Calculations on an O atom (bonded to 2 In and 2 Zn; 2.98 Å from the defect) at an O vacancy holding two H (charge +2; as one H on metal and a hydroxyl; the missing O was bonded to 2 In, 1 Ga and 1 Zn; nearest metals Ga at 1.9 Å, In at 2.2 Å, In at 2.6 Å, Zn at 2.6 Å and Zn at 3.5 Å) in amorphous InGaZnO₄ with a low mass density of 4.75 g cm⁻³ with DFT-r2SCAN (remark: such values missed their lab check; a learned potential made the glass) yield a C_Q (e²qQ/h) of ¹⁷O of -2.23 MHz and a quadrupole asymmetry parameter η of 0.56.